Within r2SCAN+U, VAl2O4 in Cmcm, no. 63 is found to have a bulk modulus of 214 GPa.
Within r²SCAN, Sm6Co2Ga in Immm is found to have a bulk modulus of 49 GPa.
SnIn2CdSb4 in I-42m, no. 121 was studied in r2SCAN+rVV10, where its bulk modulus equals 45 GPa.
Hf3O4H4 in P21/m, no. 11 was studied in r²SCAN, where its bulk modulus equals 201 GPa.